Calculated properties

1. Ba2La2CoTe2O12 (R-3, rhombohedral): r2SCAN+U and HSE06 centre of the most intense infrared absorption band 369 cm⁻¹, absolute infrared intensity of the most intense band 4017 km/mol, total IR intensity 13321 km/mol, highest LO frequency of the IR-active modes 725 cm⁻¹
2. YCd3 (Fm-3m, cubic): DFT (r2SCAN) T_c (μ* = 0.10) 0.10 K, T_c (μ* = 0.16) 0.00 K
3. Ga7S10 (R32), holes: HSE06 + SOC (remark: The holes are so heavy that they may hop rather than move in bands, which the calculation assumes) S (600 K, doping 1e+18 cm⁻³) 773 μV/K, S (600 K, doping 1e+19 cm⁻³) 575 μV/K, S (600 K, doping 1e+20 cm⁻³) 376 μV/K, S (600 K, doping 1e+21 cm⁻³) 182 μV/K
4. Ta9O21(PO4) (I-4, tetragonal): DFT (r2SCAN) n (E ⊥ c) 2.123, index of refraction for c-polarized light 2.091
5. BiSiTe3 (R-3, rhombohedral), holes: HSE06 + SOC S (900 K, doping 1e+18 cm⁻³) -13 μV/K, S (900 K, doping 1e+19 cm⁻³) 311 μV/K, S (900 K, doping 1e+20 cm⁻³) 212 μV/K, S (900 K, doping 1e+21 cm⁻³) 68 μV/K
6. BaRhIrO6 (P312, trigonal), at 600 K: DFT (r2SCAN) phonon frequency at which cumulative κ_lat reaches 50% of the total 58 cm⁻¹, phonon frequency at which cumulative κ_lat reaches 90% of the total 258 cm⁻¹
7. Ga2Te3 (Cc): r2SCAN and r2SCAN+rVV10 (remark: signs depend on the cell's orientation) r33 (electronic contribution) -10.7 pm/V, r21 (electronic contribution) -5.24 pm/V, r62 (electronic contribution) -5.10 pm/V, r23 (electronic contribution) 3.73 pm/V, r42 (electronic contribution) 3.32 pm/V, r11 (electronic contribution) 4.11 pm/V
8. alpha-AlF3, holes: PBEsol on HSE06 bands + SOC (remark: At their thermal speed the carriers would travel less than 0.5 nm between collisions, so transport in bands, which the calculation assumes, doesn't hold) drift mobility along the a axis at 300 K 1.1 cm² V⁻¹ s⁻¹, drift mobility along the c axis at 300 K 2.0 cm² V⁻¹ s⁻¹
9. Ba3(BO3)2 (R-3c, rhombohedral), negative charge carriers (e⁻): HSE06 + SOC maximum S²σ/τ at 300 K 16 ×10¹⁰ W/(m K² s), maximum S²σ/τ at 600 K 34 ×10¹⁰ W/(m K² s), maximum S²σ/τ at 900 K 46 ×10¹⁰ W/(m K² s)
10. ZrTi2N4 (Cmcm): r2SCAN + SOC (remark: The undoped crystal's own electrons and holes change the coefficient by 10 μV/K or more up to 10²¹ per cm³ at 300 K, up to 10²¹ at 600 K and up to 10²¹ at 900 K, and the second set's often at heavier doping and lower temperature too. Those values hang on the overlap, and on giving electrons and holes the same relaxation time. r2SCAN can close a real gap. HSE06 gives these bands no gap) undoped Seebeck coefficient at 300 K 2 μV/K, undoped Seebeck coefficient at 600 K 3 μV/K, undoped Seebeck coefficient at 900 K 4 μV/K
11. AgBi2S3Cl (P21/m): DFT (r2SCAN) average vibrational frequency of the silver atoms 56 cm⁻¹, average vibrational frequency of the bismuth atoms 74 cm⁻¹, average vibrational frequency of the sulfur atoms 206 cm⁻¹, average vibrational frequency of the chlorine atoms 131 cm⁻¹
12. Ca2Sn (Pnma), electrons: HSE06 + SOC maximum S²σ/τ at 300 K 12 ×10¹⁰ W/(m K² s), maximum S²σ/τ at 600 K 31 ×10¹⁰ W/(m K² s), maximum S²σ/τ at 900 K 53 ×10¹⁰ W/(m K² s)
13. KCa4(BO3)3 (Ama2, orthorhombic): DFT (r2SCAN) calculated smallest direct band-gap energy E_g,dir 5.45 eV
14. HoPtSb (F-43m, cubic): hybrid DFT (HSE06) undoped electrical conductivity over relaxation time at 600 K 0.0043 ×10¹⁸ per Ω m s, undoped electrical conductivity over relaxation time at 900 K 0.11 ×10¹⁸ per Ω m s
15. langasite-type Ba3Ga3TaSi2O14, negative charge carriers (e⁻): HSE06 + SOC maximum S²σ/τ at 300 K 3.6 ×10¹⁰ W/(m K² s), maximum S²σ/τ at 600 K 11 ×10¹⁰ W/(m K² s), maximum S²σ/τ at 900 K 18 ×10¹⁰ W/(m K² s)
16. C6H6NO8PrS (P-1), at 300 K: r2SCAN+rVV10 third-order anharmonic force in classically sampled thermal configurations as a percent of the harmonic force 13, percent 4-phonon contribution to τ⁻¹ of heat-carrying phonons 17, percentage contribution of tunneling to thermal conductivity 20
17. 14H-SiC (P3m1): DFT (r2SCAN) specific heat capacity at constant volume c_V (T = 298 K) 0.660 J/(g K)
18. AgAlSeS (I212121, orthorhombic): DFT (r2SCAN) (remark: signs depend on the cell's orientation) r41 (electronic contribution) 0.83 pm/V, r63 (electronic contribution) 0.80 pm/V, r52 (electronic contribution) 0.85 pm/V
19. LiCuO (I4/mmm): DFT (r2SCAN) specific heat capacity at constant volume c_V (T = 298 K) 0.670 J/(g K)
20. NbV3O10 (P-4m2): hybrid DFT (HSE06) optical permittivity ε_opt 4.78, refr. index 2.19, double refraction 0.543, reflectance R (hν < E_g) 0.139, electronic polarizability volume 23.9 Å³ per formula unit
21. Ag2Al2Te3Se (C2, monoclinic): r2SCAN and r2SCAN+rVV10 highest LO frequency of the IR-active modes 354 cm⁻¹
22. Sn3(PO4)F3 (R3, rhombohedral), negative charge carriers (e⁻): r2SCAN + SOC S (900 K, doping 1e+18 cm⁻³) -793 μV/K, S (900 K, doping 1e+19 cm⁻³) -595 μV/K, S (900 K, doping 1e+20 cm⁻³) -396 μV/K, S (900 K, doping 1e+21 cm⁻³) -198 μV/K
23. BaMg2Au2 (I4/mmm, tetragonal): DFT (r2SCAN) electrical resistivity along the a axis at 300 K 13 μΩ·cm, ρ_c(300 K) 20 μΩ·cm
24. kyawthuite (BiSbO4), at 600 K: DFT (r2SCAN) wavenumber below which modes carry 50% of the heat in a polycrystal with 100 nm grains 74 cm⁻¹, wavenumber below which modes carry 90% of the heat in a polycrystal with 100 nm grains 289 cm⁻¹
25. Nb3B2 (P4/mbm), electrons: r2SCAN + SOC (remark: The undoped crystal's own electrons and holes change the coefficient by 10 μV/K or more up to 10²¹ per cm³ at 300 K, up to 10²¹ at 600 K and up to 10²¹ at 900 K, and the second set's often at heavier doping and lower temperature too. Those values, of which some even have their sign reversed, hang on the overlap, and on giving electrons and holes the same relaxation time. r2SCAN can close a real gap) S (900 K, doping 1e+18 cm⁻³) 11 μV/K, S (900 K, doping 1e+19 cm⁻³) 11 μV/K, S (900 K, doping 1e+20 cm⁻³) 11 μV/K, S (900 K, doping 1e+21 cm⁻³) 11 μV/K
26. Tb3FeAlS7 (P63, hexagonal): DFT (r2SCAN) average vibrational frequency of the terbium atoms 99 cm⁻¹, average vibrational frequency of the iron atoms 136 cm⁻¹, average vibrational frequency of the aluminum atoms 343 cm⁻¹, average vibrational frequency of the sulfur atoms 244 cm⁻¹
27. NbB2 (I41/amd): DFT (r2SCAN) T_c (μ* = 0.10) 13 K, T_c (μ* = 0.16) 6.5 K
28. Na2SeO4 (Fddd, orthorhombic), at 300 K: DFT (r2SCAN) a-axis lattice thermal conductivity of a single 100 nm grain 1.4 W m-1 K-1, intragranular κ_lat along the b axis (grain size 100 nm) 1.5 W m-1 K-1, lattice thermal conductivity along the c axis within a single 100 nm grain 1.8 W m-1 K-1
29. Cs3Ca2MgCl9 (P-3m1, trigonal), at 300 K: r2SCAN+rVV10 median free path of the heat carriers 2.6 nm, median group velocity of heat-carrying phonons 2.0 km/s, median relaxation time of heat-carrying phonons 1.3 ps
30. Na3BiO4 (P2/c, monoclinic): DFT (r2SCAN) phonon cut-off frequency ν_max 592 cm⁻¹, highest Γ-point LO phonon wavenumber 592 cm⁻¹, mean phonon frequency 287 cm⁻¹, Debye temperature from the mean lattice vibrational frequency 550 K, widest gap in the phonon density of states 0 cm⁻¹, zero-point energy (ZPE) 53.3 meV atom⁻¹
31. WMoSe2S2 (P-3m1), at 600 K: r2SCAN+rVV10 third-order anharmonic force in classically sampled thermal configurations as a percent of the harmonic force 17, percent 4-phonon contribution to τ⁻¹ of heat-carrying phonons 7, percentage contribution of tunneling to thermal conductivity 0.00
32. Sc3MgO (Pm-3m, cubic): DFT (r2SCAN) rms vibrational amplitude of scandium along a single axis at T = 298 K 0.078 angstrom, rms vibrational amplitude of magnesium along a single axis at T = 298 K 0.082 angstrom, rms vibrational amplitude of oxygen along a single axis at T = 298 K 0.078 angstrom